| formula | symmetry | system | theory | result |
|---|---|---|---|---|
| monoclinic Sc₂SnO₅ | P2₁/c | without spin polarization | r2SCAN+rVV10 | density ρ 5.04 g/cm³; atomisation energy per atom 6.37 eV per atom |
| tetragonal W₄MnSi₃ | I4/mcm | - | DFT (r2SCAN) | density ρ 13.13 g/cm³; atomisation energy per atom 6.35 eV per atom; density of states at the Fermi level 0.397 per eV per atom |